Calculated properties

Formula, Space group, Case, Method, Result
MnIrCoSn, "F-43m, #216", -, LDA (VWN), density of states N(E) averaged over approximately E_F ± 0.2 eV 0.302 states/eV per atom; Fermi-surface average of v_F 5.536 10⁵ m/s; spin polarisation in the vicinity of the Fermi level 81.08 %; highest spin moment of any atom 3.372 Bohr magnetons
Ni2CuSn, "Fm-3m, #225", "+3% uniaxial strain along [110], other dimensions held", optB88-vdW, density of states N(E) averaged over approximately E_F ± 0.2 eV 0.598 states/eV per atom; Fermi-surface average of v_F 5.702 10⁵ m/s; strain energy per atom 8.982 meV/atom; axial stress under uniaxial loading (tensile positive) 6.366 GPa
Sc4RhAu2Ga, "R-3m, #166", -, r2SCAN+rVV10, density of states N(E) averaged over approximately E_F ± 0.2 eV 0.597 states/eV per atom
IrGe2, "Fm-3m, #225", -, DFT (r2SCAN), density of states N(E) averaged over approximately E_F ± 0.2 eV 0.401 states/eV per atom; Fermi-surface average of v_F 7.454 10⁵ m/s; Hill-averaged shear modulus G_H 25.79 GPa; VRH-averaged elastic modulus E 73.39 GPa; single-crystal elastic constant C11 186.3 GPa; single-crystal elastic constant C12 144.1 GPa
Sc2V3Rh, "R-3m, #166", -, DFT (r2SCAN), density of states N(E) averaged over approximately E_F ± 0.2 eV 1.483 states/eV per atom; Hill-averaged shear modulus G_H 22.12 GPa; VRH-averaged elastic modulus E 63.05 GPa; single-crystal elastic constant C11 159.9 GPa; single-crystal elastic constant C12 130.3 GPa; single-crystal elastic constant C13 125.0 GPa
V4SnC2Se, "P-6m2, #187", -, WC, density of states N(E) averaged over approximately E_F ± 0.2 eV 0.720 states/eV per atom
Ru2NiAl2, "I4mm, #107", "+2.4% uniaxial strain along [001], other dimensions held", LAK, density of states N(E) averaged over approximately E_F ± 0.2 eV 0.943 states/eV per atom
V4NiGaC2, "P-6m2, #187", -, DFT (r2SCAN), density of states N(E) averaged over approximately E_F ± 0.2 eV 0.574 states/eV per atom
ScAg5, C2/m, -1% biaxial strain in the (010) plane, DFT (r2SCAN), density of states N(E) averaged over approximately E_F ± 0.2 eV 0.453 states/eV per atom; strain energy per atom 0.497 meV/atom; average of the two in-plane principal stresses (tension taken as positive) -0.471 GPa
VCoGe2, "P4/nmm, #129", +1% biaxial strain in the (001) plane, MS1, density of states N(E) averaged over approximately E_F ± 0.2 eV 0.652 states/eV per atom
Al2TaC2, "Immm, #71", at 1.5 GPa, DFT-PBEsol, density of states N(E) averaged over approximately E_F ± 0.2 eV 0.392 states/eV per atom
ScTa5, "Cm, #8", at 1 GPa, DFT (r2SCAN), density of states N(E) averaged over approximately E_F ± 0.2 eV 0.949 states/eV per atom